formula; space group; case; method; theoretical direct gap E_g,dir [eV]; observed
zincblende gallium(III) arsenide; F-43m; under uniaxial strain of -1% in the [111] direction; r²SCAN; 0.949; unstrained GaAs (F-43m): band gap 1.4 eV (300 K)
NaAlTe2; I4/mcm; -; HSE06@PBE; 1.938; -